We ran HSE06 on the complex formed by a substitutional S dopant and a substitutional C dopant (S_Si–C_Si) in elemental silicon (charge +1, spin 1/2, about C3v symmetry, nucleus: S with 3 Si at 2.30 to 2.31 Å, part of the defect, 3.21 Å from the atom with the most spin) (remark: sensitive to the k-mesh; the isotropic part lacks core polarization) and found that its smallest-magnitude principal value of the ³³S hyperfine tensor is 25.9 MHz, its principal component of A(³³S) with the second-largest magnitude is 25.9 MHz and its sulfur-33 hyperfine interaction principal value of greatest magnitude is 29.8 MHz.